With PBEsol ΔSCF on r2SCAN geometries, we obtain for Te on Si's site in diamond cubic Si (Fd-3m) (charge 0, atom: Te with 4 Si at 2.64 to 2.68 Å, part of the defect) (remark: such values missed their lab check, which had only other elements; one k-point can split like atoms by about 0.3 eV; less sure, as charge may have moved towards the hole) a Te 3d binding energy minus that of tellurium substituting for silicon in charge state +2 of -1.09 eV.